isolated slab with 6 metal-atom layers built from bulk ferroelectric Pca21 HfO$_2$ in the (101) orientation, P along c, adsorption of 1 OH⁻ on the P+ surface and 1 H⁺ on the P− surface per 36 Å²; r2SCAN on r2SCAN+rVV10 geometries (remark: not checked against measurements; sensitive to the arrangement of H); vacuum level difference between the polar faces (positive minus negative) 0.12 eV